- AlH2F adsorbed on Al-terminated RuAl(100): rev-vdW-DF2 shortest adsorbate-surface Al-Al bond length 2.58 Å, shortest Al–Ru bond length between adsorbate and surface 2.60 Å, shortest F–Al bond length between adsorbate and surface 1.88 Å, shortest H–Al bond length between adsorbate and surface 1.77 Å, d(Al–F) in the adsorbate 1.84 Å, length of the longest Al-H bond within the adsorbed species 1.75 Å
- AlH(CH3)2 adsorbed on Al-terminated θ-CuAl2(001): rev-vdW-DF2 shortest adsorbate-surface Al-Al bond length 2.81 Å, shortest H–Al bond length between adsorbate and surface 1.74 Å, d(Al–C) in the adsorbate 1.98 Å, d(Al–H) in the adsorbate 1.74 Å